First-principles data

| compound | symmetry | case | method | theoretical band gap [eV] |
|---|---|---|---|---|
| rhombohedral ScBi2FeO6 | R3 | -1% biaxial strain in the (0001) plane | DFT-HSE06 | 3.31 |
| tetragonal SrPdO2 | P4/mmm | - | AM05 | 0.00 |